[PET-OMat-S (machine-learned potential)] KPbBr3 [Pm-3m], at 2 GPa: volume = 38.9 Å³/atom
[PBEsol] LiZn4PBi2 [P4/mmm], at 1.5 GPa: volume = 25.4 Å³/atom
[PET-OMAD-S (machine-learned potential)] Cr3Ge [Pm-3n], -1% uniaxial strain along [110]: volume = 11.5 Å³/atom
[optB88-vdW] LiNb2O5 [Cmmm], uniaxially strained by +1.5% along [010]: volume = 12.5 Å³/atom
[GFN1-xTB (tight binding)] ordered W0.75Mo0.25S2 [P-6m2], uniaxially strained by -1.2% along [0001]: volume = 17.0 Å³/atom
[LDA] IrNi3Ge2Si2 [Pm], +2% biaxial strain in the (001) plane: volume = 13.1 Å³/atom
[PBE] Cd2ZnSe3 [I-4m2], -2% biaxial strain in the (001) plane: volume = 27.2 Å³/atom
[PBEsol] Al8O8TeSe3 [C2/m], P = 5 GPa: volume = 14.8 Å³/atom